DFT results

## GaS, ultrathin sheet
DFT-PBEsol results
electron affinity: 3.80 eV

## Li₂Fe₂PAs [P4mm]
SevenNet-0 (machine-learned potential) results
shear modulus (Hill average): 27.93 GPa
Young's modulus (Hill average): 72.34 GPa
elastic constant C11: 129.2 GPa
elastic constant C12: 24.25 GPa
elastic constant C13: 43.04 GPa
elastic constant C33: 66.82 GPa